Calculated properties

Cs3PtO4 (I4/mmm), Se-for-O substitution, 1/16 substitution; BEEF-vdW (remark: doubtful: it includes the strain energy of another functional's geometry); energy of substitution: 1.45 eV
TiAl3-type TaPd3, Au-for-Pd substitution (site 2 of 2), 1/27 substitution; r²SCAN; energy of substitution: 0.52 eV
VSnO2 (R-3m), Bi-for-Sn substitution, 1/7 substitution; GGA-PBEsol; energy of substitution: 0.75 eV
InGaSb2 (C222), Cd-for-In substitution, 1/8 substitution; PET-OMat-S (machine-learned potential); energy of substitution: 0.09 eV
Ta4ZnC2P (P-6m2), Si-for-C substitution, 1/8 substitution; PET-OMAD-S (machine-learned potential); energy of substitution: 3.06 eV
Fe7Al (I4/mmm), Zn-for-Al substitution, 1/4 substitution; N12 (remark: doubtful: it includes the strain energy of another functional's geometry); energy of substitution: 1.22 eV
La2Ag3Cu2 (C2/m), In substituting for Ag (11-fold site), 1 in 12; rVV10 (remark: doubtful: it includes the strain energy of another functional's geometry); energy of substitution: -0.27 eV
Ru5Pt (P-62m), Au-for-Ru substitution (next to 3 Pt and 9 Ru), 1/30 substitution; r²SCAN; energy of substitution: 1.59 eV
AgGaTe2 (I-42d), In substituting for Ga, 1 in 8; GGA-PBEsol; energy of substitution: 0.07 eV
dimagnesium silicate (Fd-3m), Mo-for-Mg substitution, 1/16 substitution; r²SCAN; energy of substitution: 5.06 eV
Ti5Al2C2N (R-3m), Nb substituting for Ti (next to 3 C), 1 in 20; GGA-PBEsol; energy of substitution: 0.32 eV
In2AsSb (I-42d), P-for-As substitution, 1/8 substitution; r2SCAN+D3(BJ) (remark: doubtful: it includes the strain energy of another functional's geometry); energy of substitution: 0.09 eV
NaCl-type cadmium(II) selenide, Zr-for-Cd substitution, 1/27 substitution; r2SCAN+rVV10+SOC; energy of substitution: -2.14 eV
SrMgPdGe2 (I-4m2), Cd-for-Pd substitution, 1/5 substitution; MACE-MPA-0 (machine-learned potential); energy of substitution: 0.81 eV
perovskite SrHfS3 (Pnma), Sc substituting for Sr, 1 in 8; SCAN+rVV10 (remark: doubtful: it includes the strain energy of another functional's geometry); energy of substitution: 1.51 eV
Hg2Mo2O7 (P2/c), Pt-for-Hg substitution, 1/8 substitution; PET-OMAD-S (machine-learned potential); energy of substitution: 1.38 eV